First-principles data

Formula & System & Method & Remark & Result \\
\hline
Ir adatom on O/Ir(111) at a precoverage of 7.8 O per nm² & A = 1.03 nm² & RPBE//rev-vdW-DF2 & the same calculation in rev-vdW-DF2 missed its lab check on clean surfaces & E_f vs. bulk Ir 0.95 eV; adsorption energy difference from the bare surface (positive if weaker) -0.76 eV \\
near-interface O vacancy in SiO₂/Si₃N₄ & at a depth of 4.1 Å in amorphous SiO₂ from interface 2, 2-fold coordinated by Si & HSE06 hybrid DFT & one site in one model; a metastable level; not converged with the cell's size; this method missed its lab check & 0/-1 trap level above the valence band edge of amorphous Si₃N₄ 1.87 eV; (0/-1) charge transition level below the CBM of amorphous Si₃N₄ 2.57 eV; 0/-1 trap level above the valence band edge of amorphous SiO₂ 4.23 eV; (0/-1) charge transition level below the CBM of amorphous SiO₂ 3.24 eV \\